formula; space group; case; method; electronic DOS in a window of about ±0.2 eV centered on the Fermi energy [states/eV per atom]
ZrGeS3Te; P3m1; with the lattice vectors of ZrSnS3Te; r2SCAN; 0.161